- cobalt nickel boride CoNiB2 (Amm2), (010) surface plane, 8.6 Å film: DFT-PBEsol surface energy γ 3.13 J/m2
- tin lead sulfide SnPbS2, (110)-oriented slab, about 12 Å thick ({100} on the underlying cubic axes), with Mg for the outermost Pb: DFT-r2SCAN valence band maximum below the vacuum level 4.32 eV
- hafnon (hafnium silicate), (110) surface plane, 4.7 Å film: DFT (LDA) electron affinity (EA) 4.36 eV
- zirconium titanium germanide ZrTiGe2 (P-6m2): DFT-PBEsol near-Fermi-level density of states (DOS, window half-width ≈ 0.2 eV) 0.229 states/eV per atom, mean Fermi speed 3.729 10⁵ m/s
- GaAlAsSb (P3m1): DFT-PBEsol atomic volume 25.7 Å3/atom
- yttrium indium aluminum nitride YInAl2N4 (R3m), (11-20) surface plane, 6.3 Å film: PET-MAD-S 1.6 (machine-learned potential) surface energy γ 1.71 J/m2
- In3Ga2AlAs6 (P3m1), neutral Ga interstitial, 36-atom cell: DFT-PBEsol largest atomic shift in the host crystal 0.358 angstrom
- zinc-blende GaP (F-43m), (110) surface, 3.8 Å film: RPBE calculated min. direct gap 2.255 eV [experiment: bulk GaP (zincblende, F-43m): smallest direct gap = 2.8 eV (0 K)]
- PdNiAu2 intermetallic (P4/mmm), (110) surface plane, 8.3 Å film: DFT-PBE (remark: doubtful) near-Fermi-level density of states (DOS, window half-width ≈ 0.2 eV) 1.289 states/eV per atom
- PdPtSTe (R3m), sheet, 1 layer: rev-vdW-DF2 E_f -0.11 eV/atom
- NaBiAsBr (R3m), nanosheet, 1 layer: PBE+D3(BJ) (remark: doubtful) electron affinity (EA) 3.71 eV
- nickel platinum arsenide NiPtAs4 (P21/c): PW91 atomic volume 17.5 Å3/atom